Compound & Space group & Case & Method & Result & measured \\
\hline
Ga$_{2}$Si$_{2}$O$_{7}$ & P2$_{1}$/c & - & r²SCAN & computed E$_{g}$ 4.56 eV & - \\
KZnInSe3 & Cmcm & (011) surface & r²SCAN & specific surface energy 0.30 J/m^2 & - \\
barium gallium arsenide BaGa$_{2}$As$_{2}$ & P2$_{1}$/c & - & r2SCAN+rVV10 & B$_{0}$ 45 GPa & - \\
Mn3C2 & R-3c & interstitial B & r²SCAN & interstitial boron binding energy -0.65 eV; volume change on inserting one B atom 2.4 Å3; difference in total cell magnetic moment (with minus without one interstitial B atom) -2.02 μ_B & - \\
ordered ZnTe$_{0.5}$S$_{0.5}$ & P$\bar{4}$m2 & - & r2SCAN+rVV10 & computed E$_{g}$ 1.39 eV & ZnTe0.5S0.5 (alloy): band gap 2.36 eV \\
Zr$_{3}$Te$_{2}$S$_{4}$ & P$\bar{3}$m1 & - & r2SCAN+rVV10 & net spin moment 0.00 μB per atom & - \\
MgHgSeS & R3m & interstitial Ne & r2SCAN+rVV10 & interstitial neon binding energy -0.73 eV; volume change on inserting one Ne atom 9.1 Å3; difference in total cell magnetic moment (with minus without one interstitial Ne atom) 0.00 μ_B & - \\
intermetallic Rh$_{7}$In$_{3}$ & P2$_{1}$/m & - & r²SCAN & density ρ 11.42 g/cc; decomposition energy ΔE$_{d}$ (compound minus competing phases) 90 meV atom⁻¹; atomisation energy per atom 4.75 eV per atom; density of states at the Fermi energy 0.77 per eV per atom & - \\